CsCaSbBr6 (space group P312), (11-20) facet, 3.7 Å slab by PBEsol → surface energy γ 0.18 J m⁻²
CsBiSTe (space group R3m), (11-20) facet, 8.7 Å slab by r2SCAN → surface energy γ 0.19 J m⁻²
NbWMo2 (space group Immm), (100) surface, 7.9 Å film by optB88-vdW (remark: doubtful: it includes the strain energy of another functional's geometry) → surface energy γ 3.50 J m⁻²
MgSc3In2 (space group P-3m1), (10-10) facet, 12.9 Å slab by LDA (remark: doubtful: it includes the strain energy of another functional's geometry) → surface energy γ 1.38 J m⁻²